Compound & Space group & System & Theory & H–B separation averaged over 2 neighbours of the defect's hydrogen atom (96-site supercell, single-k-point sampling) [Å] \\
\hline
h-BN & P63/mmc & B on N's site next to interstitial H, at the measured lattice, charge +1, Cs symmetry & hybrid DFT (HSE06) & 1.281 \\